Simulation summary

interstitial O near SiO2 on the (0001) and (000-1) faces of 4H-SiC, 0.7 Å into the amorphous SiO2 from interface 1, the Si face, (0001), of 4H-SiC against SiO2, bonded to 1 C + 1 Si at charge +2, bonded to 1 Si at charge -2, Fermi level at the VBM of 4H-SiC, against O2 molecules | HISS (remark: one site in one model; not checked against measurements) | formation energy for a defect charge of +2: -5.45 eV | formation energy for a defect charge of +1: -4.57 eV | formation energy for a defect charge of 0: -3.74 eV | formation energy for a defect charge of -1: 0.51 eV | formation energy for a defect charge of -2: 4.34 eV